crystal & space group & system & theory & remark & ΔHf [eV atom⁻¹] \\
\hline
TeAsBr & P2₁/m & - & rev-vdW-DF2 & - & -0.34 \\
RbK₄CuBi₂ & R-3m & - & DFT (PBEsol) & - & -0.30 \\
ordered Hf₀.₅Zr₀.₂₅Ti₀.₂₅Si & Pm & - & WC & doubtful: it includes the strain energy of another functional's geometry & -0.88 \\
PbSnSe3 & P4/mbm & - & AM05 & - & -0.25 \\
LaZrN₂ & R-3m & - & DFT (PBEsol) & - & -1.74 \\
HfW₂C₂ & R-3m & - & MS-PBEl & doubtful: it includes the strain energy of another functional's geometry & -0.35 \\
C₁₂H₄F₄Cl₂O₂ & P-1 & - & r2SCAN+D3(BJ) & - & -0.46 \\
ordered Sn₀.₅Si₀.₅P & I-42d & - & PET-MAD-S 1.6 (machine-learned potential) & - & 0.06 \\
BeSn₂HgSe₄ & P2/m & - & DFT (PBEsol) & - & -0.25 \\
Rh₄AuSn₃ & P4/mmm & - & BEEF-vdW & - & -0.31 \\
Cs₃RhF₆ & C2/m & - & BLYP & doubtful: it includes the strain energy of another functional's geometry & -2.45 \\
La2YAlO6 & R-3 & - & r2SCAN meta-GGA & - & -3.68 \\
CaCu2GeS4 & I-42m & - & HSE06 hybrid DFT & - & -0.86 \\
ordered MgS₀.₆Te₀.₄ & Immm & - & PET-MAD-S 1.6 (machine-learned potential) & - & -1.35 \\
ordered Hf₀.₅Zr₀.₅CoNiZn & P-4m2 & - & SevenNet-l3i5 (machine-learned potential) & - & -0.38 \\
FePd₃Ag & Cmcm & - & HSE06 hybrid DFT & doubtful: it includes the strain energy of another functional's geometry & -0.21 \\
AuGeSb & F-43m & - & PET-OMat-S (machine-learned potential) & - & 0.03 \\
TaW₃Ni₂ & Cmmm & - & DFT (PBEsol) & - & 0.01 \\
Lu2NiAl4Si2 & I4/mmm & - & HSE06 hybrid DFT & doubtful: it includes the strain energy of another functional's geometry & -0.62 \\
Ba₂ZnSeO₆ & Fm-3m & - & MACE-MPA-0 (machine-learned potential) & - & -1.86 \\
Nb₂W₂CN₂ & C2 & C2 site ordering & r2SCAN+SOC & doubtful: it includes the strain energy of another functional's geometry & -0.51 \\
Ba2Cu2Cd2O5 & C2/m & - & SevenNet-0 (machine-learned potential) & - & -1.39 \\
CoAg₂ & I4/mmm & - & WC & doubtful: it includes the strain energy of another functional's geometry & 0.36 \\
C8H6N2O2S4 & P-1 & - & rVV10 & - & -0.22 \\
Y2PdMn3Sn4 & P-4m2 & - & r2SCAN meta-GGA & - & -0.36 \\
C9H14F6N2O4 & P21 & - & SevenNet-0+D3(BJ) (machine-learned potential) & - & -0.80 \\
ordered PtNbMo₀.₅W₀.₅S₆ & C2 & - & r2SCAN+rVV10 & doubtful: it includes the strain energy of another functional's geometry & -0.71 \\
In4CO4 & Cmc21 & - & PBEsol+D3(BJ) & doubtful: it includes the strain energy of another functional's geometry & -0.91 \\
NbPt₃Se₆Te₂ & P3m1 & - & r2SCAN+D3(BJ) & - & -0.52 \\
KYNb2O6 & I-42m & - & DFT-LDA & doubtful: it includes the strain energy of another functional's geometry & -2.97 \\
ZrAuCuIn & F-43m & - & RPA@r2SCAN & - & -0.37 \\
Pb₂Hf₂ZrO₈ & C2/m & - & MACE-MPA-0 (machine-learned potential) & - & -2.88 \\